Cs$_2$SnF$_6$ (cesium hexafluorostannate) [P$\bar{3}$m1] by DFT (PBE) → Voigt–Reuss–Hill shear modulus 8.05 GPa, Young's modulus E in the Hill approximation 21.14 GPa, single-crystal elastic constant C11 35.78 GPa, single-crystal elastic constant C12 15.27 GPa, single-crystal elastic constant C13 11.56 GPa
ordered Ta$_{0.5}$Nb$_{0.5}$P [P$\bar{3}$m1] by SevenNet-0 (machine-learned potential) → Voigt–Reuss–Hill shear modulus 45.69 GPa, Young's modulus E in the Hill approximation 125.6 GPa, single-crystal elastic constant C11 206.7 GPa, single-crystal elastic constant C12 116.3 GPa, single-crystal elastic constant C13 166.9 GPa, single-crystal elastic constant C33 246.8 GPa
spinel magnesium thiochromite, at 5 GPa by r2SCAN+rVV10 → Voigt–Reuss–Hill shear modulus 30.73 GPa, Young's modulus E in the Hill approximation 84.56 GPa, single-crystal elastic constant C11 134.9 GPa, single-crystal elastic constant C12 103.0 GPa, single-crystal elastic constant C44 47.58 GPa, highest spin magnetic moment among all atomic sites 3.026 μ_B
PdCuSn2 [P-3m1] by SevenNet-0 (machine-learned potential) → Voigt–Reuss–Hill shear modulus 15.37 GPa, Young's modulus E in the Hill approximation 43.61 GPa, single-crystal elastic constant C11 100.0 GPa, single-crystal elastic constant C12 89.05 GPa, single-crystal elastic constant C13 73.67 GPa, single-crystal elastic constant C33 136.8 GPa
monoclinic rubidium dihydrogen phosphate [P2$_1$/c] by DFT (PBE) → Voigt–Reuss–Hill shear modulus 10.04 GPa, Young's modulus E in the Hill approximation 26.15 GPa
Al$_6$WTi [P4/mmm] by PET-MAD-S 1.6 (machine-learned potential) → Voigt–Reuss–Hill shear modulus 90.14 GPa, Young's modulus E in the Hill approximation 216.9 GPa, single-crystal elastic constant C11 203.6 GPa, single-crystal elastic constant C12 122.9 GPa, single-crystal elastic constant C13 41.27 GPa, single-crystal elastic constant C33 277.0 GPa
Ga3N2Sb [P3m1] by SevenNet-0 (machine-learned potential) (remark: doubtful: the cell is unstable against strain in DFT) → Voigt–Reuss–Hill shear modulus 18.69 GPa, Young's modulus E in the Hill approximation 50.34 GPa, single-crystal elastic constant C11 125.9 GPa, single-crystal elastic constant C12 65.87 GPa, single-crystal elastic constant C13 17.97 GPa, single-crystal elastic constant C33 73.82 GPa
PtCoRu2Si8 [#99] by MACE-MPA-0 (machine-learned potential) → Voigt–Reuss–Hill shear modulus 32.26 GPa, Young's modulus E in the Hill approximation 90.87 GPa, single-crystal elastic constant C11 185.9 GPa, single-crystal elastic constant C12 140.3 GPa, single-crystal elastic constant C13 162.0 GPa, single-crystal elastic constant C33 216.2 GPa
ordered IrGe$_{0.125}$Si$_{0.875}$ [Cm] by MACE-MPA-0 (machine-learned potential) → Voigt–Reuss–Hill shear modulus 89.90 GPa, Young's modulus E in the Hill approximation 233.4 GPa, Poisson's ratio (Hill) 0.298, longitudinal sound velocity v$_l$ (polycrystalline) 4.937 km s⁻¹, shear sound speed (polycrystalline) 2.647 km s⁻¹, Debye temperature from elastic constants 359.9 K
InLaGe [P$\bar{6}$m2] by PET-OMat-S (machine-learned potential) → Voigt–Reuss–Hill shear modulus 22.59 GPa, Young's modulus E in the Hill approximation 59.88 GPa, single-crystal elastic constant C11 85.85 GPa, single-crystal elastic constant C12 60.96 GPa, single-crystal elastic constant C13 37.55 GPa, single-crystal elastic constant C33 77.81 GPa
Ba$_2$SrF$_6$ [P$\bar{3}$m1] by DFT (PBE) → Voigt–Reuss–Hill shear modulus 26.21 GPa, Young's modulus E in the Hill approximation 67.86 GPa, single-crystal elastic constant C11 87.97 GPa, single-crystal elastic constant C12 38.84 GPa, single-crystal elastic constant C13 37.71 GPa
BaRu2Bi2 [I4/mmm] by MACE-MPA-0 (machine-learned potential) → Voigt–Reuss–Hill shear modulus 30.53 GPa, Young's modulus E in the Hill approximation 78.78 GPa, single-crystal elastic constant C11 105.8 GPa, single-crystal elastic constant C12 55.59 GPa, single-crystal elastic constant C13 44.40 GPa, single-crystal elastic constant C33 75.93 GPa
Y3InN4 [Pm-3m] by DFT-LDA → Voigt–Reuss–Hill shear modulus 121.1 GPa, Young's modulus E in the Hill approximation 296.4 GPa, single-crystal elastic constant C11 347.3 GPa, single-crystal elastic constant C12 94.80 GPa, single-crystal elastic constant C44 117.7 GPa
cubic diamond (carbon) by DFT (PBE) → Voigt–Reuss–Hill shear modulus 517.0 GPa, Young's modulus E in the Hill approximation 1110 GPa, single-crystal elastic constant C11 1050 GPa, single-crystal elastic constant C12 126.2 GPa, single-crystal elastic constant C44 557.2 GPa; vs measured: shear modulus 540 GPa (diamond), Young's modulus 1200 GPa (diamond, natural diamond), C11 1076.4 GPa (cubic, 298 K), C12 125.2 GPa (diamond), C44 576 GPa (diamond, single crystal, 298 K, adiabatic)
RuNi3Si8 [P4/mmm] by SevenNet-l3i5 (machine-learned potential) → Voigt–Reuss–Hill shear modulus 25.34 GPa, Young's modulus E in the Hill approximation 72.50 GPa, single-crystal elastic constant C11 206.7 GPa, single-crystal elastic constant C12 142.5 GPa, single-crystal elastic constant C13 168.8 GPa, single-crystal elastic constant C33 203.3 GPa
Li$_3$SbTe$_4$ [P$\bar{4}$3m] by DFT (PBE) → Voigt–Reuss–Hill shear modulus 3.37 GPa, Young's modulus E in the Hill approximation 8.46 GPa, single-crystal elastic constant C11 12.59 GPa, single-crystal elastic constant C12 2.34 GPa, single-crystal elastic constant C44 2.53 GPa
diamond-cubic Ge [Fd-3m] by Tersoff (force field) → Voigt–Reuss–Hill shear modulus 57.92 GPa, Young's modulus E in the Hill approximation 138.5 GPa, total energy per atom referenced to the hexagonal diamond (lonsdaleite) phase 0.000 meV per atom, Poisson's ratio (Hill) 0.196, empirically predicted hardness H$_V$ 8.746 GPa, longitudinal sound velocity v$_l$ (polycrystalline) 5.359 km s⁻¹; vs measured: shear modulus 52 GPa (300 K, sqrt(C44(C11-C12)/2) from single-crystal constants), Young's modulus 138 GPa, Poisson's ratio 0.278 (diamond cubic, 125 to 375 K), microindentation hardness 800 kgf/mm² (single crystal), longitudinal speed of sound 5400 m/s
MnCdTe$_2$ [Cm] by PET-OMat-S+D3(BJ) (machine-learned potential) → Voigt–Reuss–Hill shear modulus 9.90 GPa, Young's modulus E in the Hill approximation 27.53 GPa, Poisson's ratio (Hill) 0.391, longitudinal sound velocity v$_l$ (polycrystalline) 3.197 km s⁻¹, shear sound speed (polycrystalline) 1.354 km s⁻¹, Debye temperature from elastic constants 142.8 K
PtCo$_6$Fe$_5$ [Pmmm] by EAM (force field) → Voigt–Reuss–Hill shear modulus 73.47 GPa, Young's modulus E in the Hill approximation 197.0 GPa, Poisson's ratio (Hill) 0.341, longitudinal sound velocity v$_l$ (polycrystalline) 5.493 km s⁻¹, shear sound speed (polycrystalline) 2.701 km s⁻¹, Debye temperature from elastic constants 401.5 K
HfSn$_2$SiO$_8$ [Cmm2] by MACE-MPA-0 (machine-learned potential) → Voigt–Reuss–Hill shear modulus 107.7 GPa, Young's modulus E in the Hill approximation 274.5 GPa
ordered CdS$_{0.6}$Se$_{0.2}$Te$_{0.2}$ [Imm2] by PET-OMat-S+D3(BJ) (machine-learned potential) → Voigt–Reuss–Hill shear modulus 14.67 GPa, Young's modulus E in the Hill approximation 40.27 GPa, Poisson's ratio (Hill) 0.372, longitudinal sound velocity v$_l$ (polycrystalline) 3.723 km s⁻¹, shear sound speed (polycrystalline) 1.680 km s⁻¹, Debye temperature from elastic constants 186.6 K
Tl2CdTiTe4 [I-42m] by PET-MAD-S 1.6 (machine-learned potential) → Voigt–Reuss–Hill shear modulus 11.20 GPa, Young's modulus E in the Hill approximation 28.85 GPa, single-crystal elastic constant C11 34.81 GPa, single-crystal elastic constant C12 15.77 GPa, single-crystal elastic constant C13 13.80 GPa, single-crystal elastic constant C33 50.05 GPa
TaCu5 [R-3c] by MACE-MPA-0 (machine-learned potential) → Voigt–Reuss–Hill shear modulus 41.53 GPa, Young's modulus E in the Hill approximation 114.5 GPa, single-crystal elastic constant C11 246.0 GPa, single-crystal elastic constant C12 154.7 GPa, single-crystal elastic constant C13 99.58 GPa, single-crystal elastic constant C33 222.6 GPa
ordered Hf$_{0.5}$Ti$_{0.5}$Si$_{0.5}$Ge$_{0.5}$ [Pm] by SevenNet-0 (machine-learned potential) → Voigt–Reuss–Hill shear modulus 53.43 GPa, Young's modulus E in the Hill approximation 141.4 GPa